{"compound": "(10-1)-oriented C₈H₄O₄Sn surface", "space_group": "C2, no. 5", "system": "O-terminated, with HO beneath", "method": "r²SCAN+rVV10", "Δz of surface O (positive away from the slab center) [Å]": -0.20}
{"compound": "(10-10)-oriented MgGa₂ surface", "space_group": "P6₃/mmc, no. 194", "system": "terminated by half a layer of Mg, with Ga beneath", "method": "r2SCAN", "Δz of surface Mg (positive away from the slab center) [Å]": -0.59}
{"compound": "(001)-oriented calcium selenite surface", "space_group": "P2₁/c, no. 14", "system": "O-terminated, with Ca beneath", "method": "r2SCAN", "Δz of surface O (positive away from the slab center) [Å]": 0.08}
{"compound": "(001)-oriented Ag₂BeSnTe₄ surface", "space_group": "I-42m, no. 121", "system": "terminated by half a layer of Ag, with 2 Te beneath", "method": "r²SCAN+rVV10", "Δz of surface Ag (positive away from the slab center) [Å]": -1.20}